DFT results

- Na₃Cr₃SnS₈ [R3̄m]: r²SCAN shifted to the HSE06 gap n(E ⊥ c) at 589 nm 3.10, c-axis refractive index at 589 nm 2.56
- Mg3VCl8 [R-3m]: r²SCAN+U+rVV10 shifted to the HSE06 gap n(E ⊥ c) at 589 nm 1.76, c-axis refractive index at 589 nm 1.73